Compound	Symmetry	Case	Method	WF [eV]
PdSn4	P4/nbm	(101) slab, 8.5 Å thick film	v2-sregTM	4.2